{"formula": "bare RuAl(110) surface", "case": "F atom (in F5Mo; bonded to Mo, and to Al of the surface; F-Mo 2.06 Å, F-surface Al 1.84 Å) of reacted MoF6 (split into F5Mo (on Al and Ru) and F (on Al and Ru)), coverage 1.00 × 10¹⁴ cm⁻²", "xc": "r²SCAN ΔSCF on r²SCAN+rVV10 geometries", "remark": "its lab check passed, but had no case like this; other products may be lower", "Fermi-referenced F 1s XPS binding energy calibrated to a single measured peak [eV]": 685.06}
{"formula": "Si(100)-(2×1) with every dimer capped by one OH and one H, the OH groups aligned on one side of the row", "case": "F atom (in C5H2F6O2; bonded to C; one of 6 alike) of reacted hexafluoroacetylacetone (enol) (inserted into a surface Si-Si bond), coverage 0.85 × 10¹⁴ cm⁻²", "xc": "HSE06 ΔSCF on r²SCAN+rVV10 geometries", "remark": "its lab check passed, but had no case like this; other products may be lower", "F 1s XPS binding energy referred to the vacuum level of the surface before adsorption and calibrated to a single measured peak [eV]": 692.23}
{"formula": "β-Si3N4(0001) surface with 6.0 NH2 and 6.0 NH groups per nm²", "case": "F atom (in F4H2MoN; bonded to Mo; accepting an H bond from N; one of 3 alike) of the adsorbed product of the step N-MoF5* + NH3 → N-MoF4(NH2)* + HF (earlier: MoF6 binds at N-H and loses F as HF), coverage 0.67 × 10¹⁴ cm⁻²", "xc": "PBEsol ΔSCF on r²SCAN+rVV10 geometries", "remark": "its lab check passed, but had no case like this; the product may have lower forms", "F 1s XPS binding energy referred to the vacuum level of the surface before adsorption and calibrated to a single measured peak [eV]": 687.77}
{"formula": "a-HfO2 with OH coverage of 6.7 nm⁻²", "case": "F atom (bonded to Hf of the surface) of reacted XeF2 (split into Xe (with no bond to the surface) and 2 × F (on Hf)), coverage 0.84 × 10¹⁴ cm⁻²", "xc": "r²SCAN ΔSCF on r²SCAN+rVV10 geometries", "remark": "its lab check passed, but had no case like this; one small patch, and a learned potential made the glass; other products may be lower", "F 1s XPS binding energy referred to the vacuum level of the surface before adsorption and calibrated to a single measured peak [eV]": 687.76}
{"formula": "α-cristobalite SiO2(101) with 4.9 Q³ silanols/nm²", "case": "F atom (in a molecule with no bond to the surface; bonded to C; one of 6 alike) of intact adsorbed hexafluoroacetylacetone (enol), coverage 0.61 × 10¹⁴ cm⁻²", "xc": "PBEsol ΔSCF on r²SCAN+rVV10 geometries", "remark": "its lab check passed, but had no case like this", "F 1s XPS binding energy referred to the vacuum level of the surface before adsorption and calibrated to a single measured peak [eV]": 694.42}
{"formula": "bare (0001)-oriented ruthenium surface", "case": "F atom (bonded to 3 Ru of the surface; one of 3 alike) of reacted ClF3 (split into Cl (on Ru) and 3 × F (on Ru)), coverage 0.99 × 10¹⁴ cm⁻²", "xc": "RPBE ΔSCF on r²SCAN+rVV10 geometries", "remark": "its lab check passed, but had no case like this; other products may be lower", "Fermi-referenced F 1s XPS binding energy calibrated to a single measured peak [eV]": 683.21}
{"formula": "bare AlN(10-10)", "case": "F atom (in F4W; bonded to W; F-W 1.83 Å) of reacted WF6 (split into F4W (on Al and N) and 2 × F (on Al)), coverage 1.08 per nm²", "xc": "r²SCAN ΔSCF on r²SCAN+rVV10 geometries", "remark": "its lab check passed, but had no case like this; other products may be lower", "F 1s XPS binding energy referred to the vacuum level of the surface before adsorption and calibrated to a single measured peak [eV]": 689.45}
{"formula": "clean (010)-oriented NiSi surface (Pnma convention, b shorter than a and c)", "case": "F atom (bonded to Mo; 3.0 Å above the adsorbate-free surface's top heavy atom) of intact adsorbed MoF6, coverage 0.89 × 10¹⁴ cm⁻²", "xc": "RPBE ΔSCF on r²SCAN+rVV10 geometries", "remark": "its lab check passed, but had no case like this; the thin slab distorts; the surface is metastable, as it has a lower form; partly dissociated, with a bond stretched by over 18%; at best metastable, as a reacted form is lower", "Fermi-referenced F 1s XPS binding energy calibrated to a single measured peak [eV]": 684.09}